{"compound": "Ni4Cu3", "space_group": "I4/mmm", "system": "(100) surface, 4.9 Å film", "method": "EAM (force field)", "specific surface energy [J/m²]": 2.88}
{"compound": "SnSi5N8", "space_group": "Pm", "system": "neutral nitrogen vacancy (V(N)) (site 4 of 8), 28-site supercell", "method": "mBJ", "net spin magnetic moment per cell [μ_B]": 1, "maximum spin magnetic moment on a single atom [μ_B]": 0.223}